First-principles data

m-ZrO2 (-111) slab in vacuum (P21/c, 5 cation layers), F substituted for O at 2 F per O, 4 O replaced per 44 Å² on each face by r2SCAN+rVV10 (remark: not checked against measurements) -> IP − IP_bare (each from the bulk valence band edge and averaged over both faces) 2.36 eV
inward diffusion of O at the Si-terminated C49-TiSi2(021) surface, axes a < c < b, 1.2 O atoms/nm², from its most stable site on the surface to that up to 2.37 Å deep by BEEF-vdW on rescaled rev-vdW-DF2 geometries (remark: not checked against measurements; the real surface would probably be partly covered by its own adatoms; the saddle leads to a state with a displaced host atom) -> overall energy barrier without zero-point correction 2.72 eV
gas-phase dissociative electron attachment e⁻ + Hf(CF3)(NMe2)3 → Hf(CF3)(NMe2)2 + NMe2⁻ by B2GP-PLYP-D3(BJ)//ωB97X-D3(BJ) (remark: not checked against measurements) -> 0 K thermochemical threshold energy 4.01 eV
gas-phase dissociative ionization e⁻ + CoCp(CO)(OH2) → CoCp(CO) + H2O⁺ + 2 e⁻ by ωB97M-V//ωB97X-D3(BJ) (remark: not checked against measurements; a ground state's spin is unsure) -> 0 K thermochemical threshold energy 12.79 eV
W/o-Hf0.5Zr0.5O2/W stack in short circuit ((001)-oriented Pca2_1 film, (110)-oriented metal), 8 cation planes thick, ordered alloy, bcc W strained to fit the film, abrupt single-domain model, polarization counted from cubic fluorite, with Y in place of all the outermost cations and 1/2 O removed for each outermost cation at its top interface, at the bottom electrode by PBEsol with a finer k-mesh on r2SCAN+rVV10 geometries (remark: the same calculation in r2SCAN+rVV10 missed its lab check; includes any change in the interface's bonding) -> n-type Schottky barrier for P away from the electrode relative to P toward it -0.53 eV
decomposition of H2O* into OH* and H* over Ir(211) with MeCp preadsorbed at 1.6 × 10¹⁴ cm⁻², lateral cell area: 1.82 nm² by harmonic transition-state theory on RPBE//rev-vdW-DF2 -> log10 kf(200 °C) in s⁻¹ 8.4, log10 kf(300 °C) in s⁻¹ 9.2, log10 kf(400 °C) in s⁻¹ 9.7, log10 of the reverse rate coefficient in s⁻¹ per surface site at 300 °C, for unit coverages of the reacting species 3.0
a-InGaZnO4 model prepared by cooling at 3 K/ps, In atom (bonded to 5 O; 3.56 Å from the defect) at an O vacancy (charge +2; the missing O was bonded to 2 In and 1 Ga; nearest metals In at 2.0 Å, Ga at 2.1 Å, Ga at 2.5 Å, In at 2.7 Å and Ga at 3.3 Å) by DFT (r2SCAN) (remark: not checked against measurements; a learned potential made the glass; without the cell's charged background, about 0.2 eV higher per unit of positive charge; with the core hole its sign may differ) -> initial-state contribution to the In 1s binding energy shift from the average over In atoms in the defect-free film 0.17 eV, In 1s BE shift (initial state only, same atom, defective minus pristine) 0.20 eV
Ge–O scission by HF2⁻(aq) in the Ge(OH)F2-OSiH3 cluster representing the oxide of SiGe, 3 additional explicit H₂O, etchant at 1 mol L⁻¹, associative reaction path by r2SCAN-D4/SMD//B3LYP-D4 (remark: this method missed its lab check; the change with temperature is unreliable) -> log10 k (Eyring, per bond, k in s⁻¹, 80 °C, 1 M etchant) 5.9
Zn substituting for Ir at the Σ5 (310)[001] symmetric tilt grain boundary in IrAl with the CsCl structure, solute swapped for an Ir atom 1.3 Å from the plane of the boundary, one per 0.85 nm² of boundary area by DFT (r2SCAN) (remark: not checked against measurements) -> impurity segregation energy with respect to a substitutional lattice site in bulk IrAl (negative if bound) -1.08 eV
Co (cobalt) (Fm-3m, #225), free-standing 0.59 nm diameter [100] nanowire, 9 atoms/cell, competing magnetic order, max. local moment 2.17 μB, net 18.29 μB/cell by r2SCAN on rescaled PBEsol geometries -> relative energy per cell of 9 atoms (reference spin state: largest moment 2.14 μB, sum of moments 18.02 μB) 0.417 eV
the reactant complex of the gas-phase ligand exchange WH(CH3)5 + AlH3 → WH2(CH3)4 + AlH2(CH3), singlet by ωB97X-D3(BJ) -> ΔS with respect to the free reactants at 298 K and 1 bar -179.9 J/(mol K), bond length d_W–Al of the additional bond between the two reacting species 2.76 angstrom, bond order (Mayer) of the additional W···Al bonding interaction between the reactants 0.49, bond length d_H–Al of the additional bond between the two reacting species 1.70 angstrom, bond order (Mayer) of the additional H···Al bonding interaction between the reactants 0.40, total Hirshfeld charge of the reactant 1 fragment 0.02 e
aminated m-HfO2(001) with 3.8 bridging NH2/nm² and 3.8 bridging OH/nm², surface Hf atom (bonded to 5 O and N, and to Cl of the adsorbate; 1.2 Å below the adsorbate-free surface's top heavy atom) beside intact adsorbed BCl3, adsorption density 0.95 nm⁻² by HSE06 ΔSCF on r2SCAN+rVV10 geometries (remark: its lab check passed, but had no case like this; the surface is metastable, as it has a lower form; its calibration, in a metal, may not carry over; less sure for a transition metal in a compound) -> binding energy Eb of the hafnium 4f7/2 level with respect to the vacuum level of the surface without adsorbates (calibrated to one measured line) 21.06 eV
zinc-blende ZnSe (F-43m), Re on Zn's site by r2SCAN with HSE06 band edges (remark: such peaks were too low in GaN) -> free-to-bound emission peak (radiative electron capture, initial q = +2) 1.67 eV
Ti on the Al site at the CSL interface between Al-terminated θ-CuAl2(001) and TiN(001), preferred site, area per solute 0.72 nm², surface cell ratio 1:4, relative rotation 0°, residual TiN strain 0.3% / 0.3% by DFT (r2SCAN) (remark: an idealized interface, with no sites tried inside the TiN) -> d_min(Ti-N) at the Ti solute 2.02 angstrom, d_min(Ti-Cu) at the Ti solute 2.54 angstrom, net atomic charge of the Ti solute (Bader) 1.16 e, Hirshfeld magnetic moment of the titanium solute 0.00 μ_B, site volume of the Ti solute from Voronoi tessellation 15.5 Å3
hydroxylated α-cristobalite SiO2(101) (single silanols, 4.9 OH/nm²), band of the Hf-N stretch of N bonded to two C and Hf (mixed with the skeletal bend at N bonded to two C and Hf; rock of CH3 bonded to N; 2 modes per cell) at the reacting site after the step Ge-O-H* + Hf(NMe2)4 → Ge-O-Hf(NMe2)3* + HNMe2 (earlier: GeCl4 binds at O-H and loses Cl as HCl, then H2O replaces the grafted group's Cl with OH, releasing HCl (three times)), A_cell = 1.6 nm² by rev-vdW-DF2 (remark: not checked against measurements; the product may have lower forms) -> infrared intensity per cell for polarization perpendicular to the surface 7.8 km/mol
wurtzite AlN co-doped with Mg (25% of cation sites) and Ge (25% of cation sites), fully relaxed, one Al24Mg12Ge12N48 SQS, lowest unconstrained polarization switching pathway found for 48 f.u. by HSE06 on r2SCAN+rVV10 geometries -> calculated band-gap energy (at the transition state) 3.12 eV
single Co impurity atom in amorphous BN with sp² bonding, averaged over the lowest-energy site in each cell by HSE06 on r2SCAN geometries (remark: not checked against measurements; the glass is a bond-switching model; the guest binds to a flaw of the glass in some cells; charge or spin leaves the guest in some cells) -> (+/−) CTL above the VBM 1.55 eV
BN (boron nitride) (F-43m, #216), C_i center, charge state -1, 1 unpaired electron, free-carrier scattering neglected, defect concentration 1 × 10²⁰ cm⁻³ by HSE06 (partly with r2SCAN force constants) + T-matrix and Boltzmann transport (remark: the same calculation in r2SCAN missed its lab check on dopants that give free carriers; the defect's scattering is probably a little low; leaves out scattering by the defect's spin or reorientation; from a small supercell, whose images affect the defect strongly) -> average phonon-defect scattering rate at 3 THz 0.29 ns⁻¹, average phonon-defect scattering rate at 4 THz 1.1 ns⁻¹, average phonon-defect scattering rate at 6 THz 9.6 ns⁻¹, average phonon-defect scattering rate at 8 THz 180 ns⁻¹, average phonon-defect scattering rate at 12 THz 130 ns⁻¹, average phonon-defect scattering rate at 16 THz 130 ns⁻¹
rutile GeO2 (P42/mnm), Ir on Ge's site, charge -1, atom: O with 2 Ge at 1.84 to 1.85 Å and 1 Ir at 2.01 Å, 2.0 Å from the defect by r2SCAN ΔSCF (remark: such values missed their lab check) -> change in oxygen 1s binding energy from its perfect-crystal value -0.68 eV, initial-state contribution to the O 1s core-level shift relative to the perfect crystal -0.63 eV, core-hole screening component of the oxygen 1s XPS chemical shift vs. the defect-free crystal -0.05 eV
bare (0001)-oriented rhenium surface, surface Re atom (bonded to 9 Re, and to N of the adsorbate; 0.1 Å above the adsorbate-free surface's top heavy atom; one of 2 alike) beside the adsorbed product of the step SiMe3(NMe2) → SiMe3* + NMe2*, adsorption density 0.95 nm⁻² by RPBE ΔSCF on r2SCAN+rVV10 geometries (remark: its lab check passed, but had no case like this; the product may have lower forms) -> BE(Re 4f7/2) relative to the Fermi edge with single-line experimental calibration 40.40 eV, Re 4f7/2 core-level shift with respect to the substrate line -0.03 eV
clean β-Ga2O3(010) surface, C atom (in CH3; bonded to 3 H, and to Ga of the surface) of reacted AlMe2(OiPr) (split into C4H10AlO (on Ga and O) and CH3 (on Ga)), adsorption density 0.73 nm⁻² by HSE06 ΔSCF on r2SCAN+rVV10 geometries (remark: not checked against measurements; the surface is metastable, as it has a lower form; other products may be lower) -> C 1s core-level shift with respect to C bound to 3 H and Al in gaseous dimethylaluminum isopropoxide -0.08 eV
interstitial H in amorphous Sn-Zn oxide (Sn:Zn = 1:2), 154-atom sample no. 6 by HSE06 (relaxed in HSE06) (remark: a learned potential made the glass; the activation energy is too high, to judge by measurements on In-Ga-Zn oxides; the highest saddle's energy is only estimated) -> long-range diffusion barrier relative to the most stable site, q = +1 1.31 eV
clean (1-102)-oriented α-Al2O3 surface, Si atom (bonded to 3 C and Cl) of intact adsorbed SiMe3Cl, adsorption density 0.82 nm⁻² by PBEsol ΔSCF on r2SCAN+rVV10 geometries (remark: its lab check passed, but had no case like this; at best metastable, as a reacted form is lower) -> binding energy Eb of the silicon 2p3/2 level with respect to the vacuum level of the surface without adsorbates (calibrated to one measured line) 106.85 eV
the aqueous cleavage of the Ge-N bond of GeF3-NHGe(OH)3 (a cluster model of the oxidised surface of a nitride of Ge) by H3PO4, 3 further explicit waters, etchant at 1 mol/L, associative path by ωB97M-V/SMD//B3LYP-D4 (remark: this method missed its lab check) -> Gibbs free energy change from the separated reactants to the fourth intermediate (an adduct) at 25 °C -74.2 kJ mol⁻¹, relative Gibbs energy of transition state 5 (Ge–N scission, 25 °C, separated reactants = 0) -13.0 kJ mol⁻¹, ΔGPC relative to isolated reactants (T = 25 °C) -49.6 kJ mol⁻¹
AlN (aluminum nitride), vanadium replacing aluminum, M_tot = 1 μ_B at q = +1, M_tot = 2 μ_B at q = 0 by HISS (remark: such values missed their lab check) -> Eem for electron capture at q = +1 (vertical, if radiative) 3.29 eV, vertical photoionization energy for electron emission from charge state 0 5.13 eV, vertical transition energy for radiative hole capture, initial charge state 0 1.48 eV, Franck-Condon photoionization energy for hole release from charge +1 3.32 eV
ZnF2(110), ligand transfer F* + Zn(CH3)2 → CH3* + ZnF(CH3), which hands CH3 to a top Zn atom (originally bonded to 5 F), A = 1.65 nm² per surface cell by r2SCAN+rVV10 (remark: this method missed its lab check on barriers) -> activation barrier relative to the adsorbed state 0.13 eV, TS energy relative to separated reactants -0.72 eV, reverse barrier from the adsorbed products 0.07 eV, overall barrier height with desorption, max(Ej − Ei) for state j after state i 2.01 eV
4H-SiC (P63mc) with a substitutional Zn concentration of 1.3×10²¹/cm³ (2.78% of Si lattice sites), neutral impurity under periodic boundary conditions, hexagonal-layer site surrounded by 4 C, site-symmetry group 3m, cell held at the undoped r2SCAN lattice, without spin-orbit coupling by TASK on r2SCAN geometries (remark: not checked against measurements; another form is close in energy, and other methods may prefer it; its carriers are neither clearly free nor bound) -> energy shift of the lowest minority-spin split CBM level relative to the undoped host 0.100 eV, spectral weight (SW) of the lowest-energy minority-spin level arising from CBM splitting 82 %, shift of the second-lowest minority-spin CBM-derived level upon doping 0.404 eV, minority-spin spectral weight carried by the second-lowest level arising from the splitting of the conduction band minimum (CBM) 14 %
Ni(CH3N(CH2)CH2CH2N(CH3)CH3)Cl2 adsorbed on NiAl(100) terminated by a layer of Al atoms by r2SCAN+rVV10//rev-vdW-DF2 (remark: the same calculation in rev-vdW-DF2 missed its lab check) -> formation energy referenced to solid Ni and gas-phase CH4, NH3, HCl and H2 -0.11 eV
4H-SiC (P63mc), Al on Si's site next to a vacancy of C, on the hexagonal site of Si and the quasi-cubic site of C, net spin 0 μB at charge -1 and 1 μB at charge -2, in a metastable form at charge -1 by HISS (remark: the spin is unsure; this method missed its lab check) -> (−/2−) CTL above the VBM 3.41 eV, (−/2−) CTL below the CBM 0.27 eV
reaction Al(hfac)Cl2* → Al(hfac)Cl* + Cl* on Al/Cu-terminated θ-CuAl2(101), hfac: hexafluoroacetylacetonate by harmonic transition-state theory on RPBE//rev-vdW-DF2 (remark: an earlier saddle may be higher) -> log10 of the reverse rate coefficient in s⁻¹ per surface site at 300 °C, for unit coverages of the reacting species 6.8, common logarithm of the reaction probability per molecule striking the surface from the gas at 300 °C -9.2
zinc-blende SiGe (F-43m, #216), (Ga_Si–Ga_Si) defect complex, an ordered alloy, charge -1, spin 1/2, about C2v symmetry, nucleus: Si with 4 Ge at 2.40 Å, 6.05 Å from the atom with the most spin, mean of 2 alike by r2SCAN on HSE06 geometries (remark: the cell is far too small for this state) -> spin density integrated over the atom's Voronoi cell 0.021 electrons
Ge–Ge bond-breaking reaction of NH4⁺/HF2⁻ with GeH2(OH)-GeH3, a cluster model for germanium, in water, adduct-free direct pathway, 1 M etchant as a preformed complex, 3 added explicit waters by ωB97M-V/C-PCM//B3LYP-D4 (remark: this method missed its lab check) -> Gibbs energy change ΔG for forming the prereaction complex from the separated reactants at 25 °C 28.6 kJ mol⁻¹, relative Gibbs energy of transition state 1 with respect to the separated reactants, Ge-F bond forming, Ge-Ge bond breaking and 2 H transfers, at 25 °C 134.4 kJ mol⁻¹, Gibbs free energy of the intermediate (bond cleaved, new group on the central atom) relative to the separated reactants at 25 °C 124.5 kJ mol⁻¹, ΔG of TS2 vs. separated reactants (H transfer, 25 °C) 127.2 kJ mol⁻¹, ΔGPC relative to isolated reactants (T = 25 °C) -5.7 kJ mol⁻¹